First-principles data

According to r²SCAN, the 189Os Mössbauer spectrum of TiOsSi (Ima2) has a ⟨δ⟩ relative to a ¹⁸⁹Ir Mössbauer source of -0.17 mm/s.